Task: estimate the PET-MAD-S 1.6+D3(BJ) (machine-learned potential) result for a two-dimensional structure of 2H-PbI2 (thickness of 3 layers).
Answer: cleavage energy 0.2 J/m²

Task: estimate the PBE result for the (100) surface of LaCu2Sn2 [P4/nmm] (4.5 Å film).
Answer: surface energy 0.8 J/m²

Q: What does HSE03 give for a thin (10-11)-oriented layer of TiO (thickness of about 7 Å, with substitution of the outermost O by Se)?
A: The computed band gap is 0.0 eV.

Q: What does r2SCAN give for Ga5As2Sb3 (100) [Imm2] (film thickness 6.3 Å)?
A: The electron affinity is 4.6 eV.

Q: What does SevenNet-l3i5 (machine-learned potential) give for Al5GaSb6 (010) [Cm] (film thickness 19.8 Å)?
A: The surface energy is 0.5 J/m².

Q: What does PBE give for ZnIn2 (101) [I4/mcm] (film thickness 6.3 Å)?
A: The work function is 4.1 eV.

Q: What does PBE give for SiO2 [P6_222] (remark: doubtful: it includes the strain energy of another functional's geometry)?
A: The formation energy is -2.8 eV per atom.
Measurements on SiO2 (phase not stated) find a formation enthalpy of -910.9 kJ/mol, or -3.147 eV/atom (298.15 K, solid).

Task: estimate the MACE-MPA-0 (machine-learned potential) result for a neutral nitrogen vacancy defect (VN) in cubic CrN (Cr-rich case, periodic cell with 32 atoms) (remark: not the ground state).
Answer: formation energy -0.9 eV

Task: estimate the PBEsol result for ScGaAlN3 (11-20) [P3m1] (film thickness 6.1 Å).
Answer: ionization energy 4.4 eV

Q: What does PBE0 give for KLaTi2O6 [I-42m]?
A: The computed band gap is 4.2 eV.

Task: estimate the HSE06 result for ZB GaAs (110) (film thickness 6.0 Å).
Answer: ionization energy 5.4 eV
Experimentally, it has an ionisation energy of 5.5 eV (zinc blende, single crystal, (110) face, cleaved in UHV).

Task: estimate the PBE result for a neutral Si-on-C antisite (next to 1 Si and 3 W) in WSiC2 [P63mc] (32-atom cell, from the pure elements) (remark: doubtful: it includes the strain energy of another functional's geometry).
Answer: formation energy 1.5 eV

Task: estimate the HSE06@PBE result for BaCdPbO4 [I4mm].
Answer: computed band gap 1.2 eV

Task: estimate the PET-OMat-S (machine-learned potential) result for PtNiSi (110) [F-43m] (film thickness 5.8 Å).
Answer: surface energy 1.5 J/m²

Q: What does HSE06@PBE give for a two-dimensional structure of Sb2Se3 [Pnma] (thickness of 2 layers)?
A: The computed band gap is 1.2 eV.
When bulk Sb2Se3 (Pnma) is measured, the band gap is 1.15 eV.

Task: estimate the r2SCAN result for a neutral silicon vacancy defect (VSi) (site 2 of 2) in Pd2Si [P31m] (cell size N_atoms = 27).
Answer: density of states within about 0.4 eV of the Fermi level 0.325 states/eV per atom

Task: estimate the HSE06 result for a two-dimensional structure of GeSb2S2Te2 [R3m] (thickness of 2 layers) (remark: doubtful: the step to a band edge, which was taken from another method's bands, may not hold here).
Answer: work function 3.6 eV

Q: What does PBEsol give for a (10-10) film of Sc2AlN3 (about 8 Å thick ({211} on the underlying cubic axes))?
A: The ionization energy is 3.7 eV.

Task: estimate the PBE result for a neutral nitrogen vacancy defect (VN) (site 4 of 6) in ZnAl6SnN8 [Pm] (cell size N_atoms = 32).
Answer: mean outward shift of the defect site's first shell of neighbours 0.029 Å and largest shift of a host atom 0.273 Å

Q: What does r2SCAN give for Nb substituting for Ti in HfTiB4 [P6/mmm] (1 in 4)?
A: The substitution energy is 0.8 eV.

Q: What does PBE give for the (001) surface of SiGe [C2/m] (10.2 Å film, hydrogen-capped)?
A: The computed band gap is 1.2 eV.
In the lab, Si0.5Ge0.5 (alloy, amorphous) shows an optical gap of 1.45 eV (film, hydrogenated a-Si,Ge:H, about 50 at.% Ge, glow discharge, Tauc plot).

Task: estimate the PBE result for I substituting for Te (next to 1 Bi and 2 Sb) in a sheet of BiSbTe3 (1 in 12).
Answer: lattice constant a 4.485 Å, lattice constant b 7.610 Å, height between the outermost atoms 7.583 Å, mean distance from the doped site to its 3 nearest neighbours 3.261 Å and change in area per atom 3.188 %

Task: estimate the r²SCAN+rVV10 result for W3MoSe4Te4 [Pm].
Answer: computed band gap 0.8 eV

Q: What does r2SCAN give for the (11-20) surface of wurtzite MgTe [P63mc] (13.8 Å film)?
A: The mean distance to the nearest neighbour is 2.756 Å, the distance between the film's outermost nuclei is 11.79 Å and the shortest distance between two atoms is 2.713 Å.

Q: What does r2SCAN give for Ta3NbO10 [Pm]?
A: The mean distance from Ta to its 5 nearest neighbours is 1.927 Å.

Task: estimate the PBE result for a neutral bismuth antisite on the indium site (BiIn) (site 1 of 2) in InAlAsBi [Pm] (cell size N_atoms = 32).
Answer: computed gap between filled and empty levels 0.051 eV

Q: What does MACE-MPA-0+D3(BJ) (machine-learned potential) give for HgAl2Te4 [C2]?
A: The volume is 32 Å³ per atom.

Task: estimate the rev-vdW-DF2 result for a two-dimensional structure of HfPtS2Se2 [Pm] (thickness of 2 layers) (remark: doubtful).
Answer: ionization energy 6.0 eV

Task: estimate the PBE result for a neutral calcium vacancy defect (VCa) in Ca2Pt3O8 [R-3m] (26-atom supercell, elemental reference states).
Answer: formation energy 7.6 eV

Q: What does PBEsol give for Se2SiO6 [P2_1/c]?
A: The computed band gap is 4.2 eV.

Task: estimate the PBEsol+U result for anatase TiO2 (110) (film thickness 6.6 Å).
Answer: ionization energy 6.4 eV
Measurements on TiO2 (anatase, I41/amd) find an ionisation energy of 7.3 eV (valence band maximum relative to vacuum).

Task: estimate the PBEsol result for WMo3 (110) [P4/mmm] (film thickness 4.4 Å).
Answer: work function 4.5 eV